## homogeneous gas-phase protolytic reaction between Si(CH₃)(OCH₃)₃ and CH₃OH producing Si(OCH₃)₄ and CH₄
PW6B95-D3(BJ)//ωB97X-D3(BJ) results
remark: the same calculation in ωB97M-V missed its lab check on activation energies
activation enthalpy at 298 K relative to the separated reactants on the singlet surface: 155.5 kJ/mol

## the gas-phase protolysis IrCl3 + HN(CH3)2 → Ir(N(CH3)2)Cl2 + HCl
r²SCAN-D4//ωB97X-D3(BJ) results
remark: the same calculation in ωB97M-V missed its lab check on activation energies; strong spin-orbit coupling is left out
activation enthalpy ΔH‡ at 298 K for the triplet pathway from isolated reactants: -38.4 kJ/mol

## homogeneous gas reaction in which AlHCl₂ and SiH₄ swap ligands to yield AlH₂Cl and SiH₃Cl
PW6B95-D3(BJ)//ωB97X-D3(BJ) results
remark: not checked against measurements; the saddle lies below the separated products
activation enthalpy at 298 K relative to the separated reactants on the singlet surface: 67.5 kJ/mol

## homogeneous gas-phase protolytic reaction between Al(C₂H₅)₃ and HBr producing Al(C₂H₅)₂Br and C₂H₆
r²SCAN-D4//ωB97X-D3(BJ) results
remark: the same calculation in ωB97M-V missed its lab check on activation energies
activation enthalpy at 298 K relative to the separated reactants on the singlet surface: -26.4 kJ/mol

## homogeneous gas reaction in which SiH₂I₂ and BCl₃ swap ligands to yield SiHClI₂ and BHCl₂
PW6B95-D3(BJ)//ωB97X-D3(BJ) results
remark: not checked against measurements
activation enthalpy at 298 K relative to the separated reactants on the singlet surface: 82.2 kJ/mol

## homogeneous gas reaction in which WH(CH₃)₅ and SiH₄ swap ligands to yield WH₂(CH₃)₄ and SiH₃CH₃
ωB97M-V//ωB97X-D3(BJ) results
remark: not checked against measurements
activation enthalpy at 298 K relative to the separated reactants on the singlet surface: 30.7 kJ/mol

## homogeneous gas-phase protolytic reaction between RhF₆ and H₂O₂ producing Rh(OOH)F₅ and HF
PW6B95-D3(BJ)//ωB97X-D3(BJ) results
remark: the same calculation in ωB97M-V missed its lab check on activation energies; part of the path wasn't followed, so the barrier may be higher
enthalpy of the doublet transition state relative to the separated reactants at 298 K: -6.8 kJ/mol

## homogeneous gas-phase protolytic reaction between VOCl₃ and N₂H₄ producing VO(NH₂NH)Cl₂ and HCl
CCSD(T)//ωB97X-D3(BJ) results
remark: the same calculation in ωB97M-V missed its lab check on activation energies; its basis overbinds saddles with such heavy atoms, so the barrier is probably too low
activation enthalpy at 298 K relative to the separated reactants on the singlet surface: -18.5 kJ/mol

## reaction Si(CH₃)₂(N(CH₃)₂)(NH₂)(g) + NH₃(g) → Si(CH₃)(N(CH₃)₂)(NH₂)₂(g) + CH₄(g)
ωB97M-V//ωB97X-D3(BJ) results
remark: this method missed its lab check on activation energies
activation enthalpy at 298 K relative to the separated reactants on the singlet surface: 192.6 kJ/mol

## gas-phase abstraction WH2Cp2 + F → WHCp2 + HF
ωB97M-V//ωB97X-D3(BJ) results
remark: this method missed its lab check on activation energies; strong spin-orbit coupling is left out
enthalpy of the doublet transition state relative to the separated reactants at 298 K: -188.3 kJ/mol

## gas-phase protolysis of Rh(cod)Cp by PH₃ to Rh(PH₂)(cod) + C5H6, cod: 1,5-cyclooctadiene
r²SCAN-D4//ωB97X-D3(BJ) results
remark: the same calculation in ωB97M-V missed its lab check on activation energies; the saddle lies below the separated products
activation enthalpy at 298 K relative to the separated reactants on the singlet surface: 82.7 kJ/mol

## formation of Zn(CH₂)(CH₃) and OH from Zn(CH₃)₂ and a free O atom via gas-phase abstraction
r²SCAN-D4//ωB97X-D3(BJ) results
remark: the same calculation in ωB97M-V missed its lab check on activation energies; the saddle lies below the separated products
activation enthalpy ΔH‡ at 298 K for the triplet pathway from isolated reactants: -101.8 kJ/mol

## homogeneous gas reaction in which SnH₂Cl₂ and SiH₄ swap ligands to yield SnH₃Cl and SiH₃Cl
CCSD(T)//ωB97X-D3(BJ) results
remark: not checked against measurements; its basis overbinds saddles with such heavy atoms, so the barrier is probably too low
activation enthalpy at 298 K relative to the separated reactants on the singlet surface: 138.6 kJ/mol

## homogeneous gas-phase protolytic reaction between WH₂(O)Cl₂ and H₂ producing WH₃(O)Cl and HCl
CCSD(T)//ωB97X-D3(BJ) (ωB97X-V for some structures) results
remark: the same calculation in ωB97M-V missed its lab check on activation energies; its basis overbinds saddles with such heavy atoms, so the barrier is probably too low
activation enthalpy at 298 K relative to the separated reactants on the singlet surface: 108.3 kJ/mol

## homogeneous gas-phase protolytic reaction between Ga(C₂H₅)₃ and CH₃SH producing Ga(C₂H₅)₂(CH₃S) and C₂H₆
PBE0-D3(BJ)//ωB97X-D3(BJ) results
remark: the same calculation in ωB97M-V missed its lab check on activation energies
activation enthalpy at 298 K relative to the separated reactants on the singlet surface: 17.1 kJ/mol

## homogeneous gas reaction in which ZrH₂F₂ and SiH₄ swap ligands to yield ZrH₃F and SiH₃F
ωB97M-V//ωB97X-D3(BJ) results
remark: not checked against measurements; the saddle lies below the separated products
activation enthalpy at 298 K relative to the separated reactants on the singlet surface: 98.2 kJ/mol